Calculated properties

Formula & Symmetry & Theory & Remark & Reciprocal of the direction-averaged inverse hole effective mass [m_e] \\
\hline
Cl2CsO6Rb & R3m & PBE+D3(BJ) & doubtful & 5.577 \\